Simulation summary

La4GePTe2 in P2/m | r2SCAN+SOC | average DOS within approximately ±0.4 eV of the Fermi level 0.332 states/eV per atom
L12 CrPd3 in Pm-3m, +1.6% biaxial strain in the (001) plane | DFT (r2SCAN) | average DOS within approximately ±0.4 eV of the Fermi level 1.104 states/eV per atom | maximum local spin moment 3.584 μB | strain energy Es 3.222 meV/atom | mean biaxial stress (tension positive) 2.111 GPa
Zr8C4N in P-4m2 | SCAN | average DOS within approximately ±0.4 eV of the Fermi level 0.447 states/eV per atom
Fe14CoPb in Cmmm | DFT-PBEsol | average DOS within approximately ±0.4 eV of the Fermi level 0.912 states/eV per atom | near-EF spin polarization -3.87 % | maximum local spin moment 2.377 μB
calcium ferrite-type NaTi2O4 | vdW-DF2 | average DOS within approximately ±0.4 eV of the Fermi level 0.543 states/eV per atom | near-EF spin polarization 49.71 % | maximum local spin moment 0.454 μB
Al6 Cu5 in Immm | DFT-PBEsol | average DOS within approximately ±0.4 eV of the Fermi level 0.273 states/eV per atom
HfZr3Si8 in Cm, Cm order | r2SCAN+D3(BJ)-ATM | average DOS within approximately ±0.4 eV of the Fermi level 0.252 states/eV per atom
Cu2 In3 O6 Ti1 in C2/m | EV93 | average DOS within approximately ±0.4 eV of the Fermi level 0.209 states/eV per atom
Co3 Fe7 Ni3 Pd1 in P4mm | DFT (r2SCAN) (remark: doubtful: it relaxed to a cell whose proportions differ from the given one's by over 8%) | average DOS within approximately ±0.4 eV of the Fermi level 0.691 states/eV per atom | near-EF spin polarization -62.38 % | maximum local spin moment 3.212 μB
Nb3Ir4Ge4 in Immm | N12 | average DOS within approximately ±0.4 eV of the Fermi level 0.561 states/eV per atom
Mn1 Ni2 Rh1 Se8 in C2/m, at 1 GPa | r2SCAN+rVV10 (remark: not the ground state) | average DOS within approximately ±0.4 eV of the Fermi level 0.357 states/eV per atom | near-EF spin polarization 7.08 % | maximum local spin moment 3.290 μB
Ti8GaC4 in I4/m | mBEEF | average DOS within approximately ±0.4 eV of the Fermi level 0.577 states/eV per atom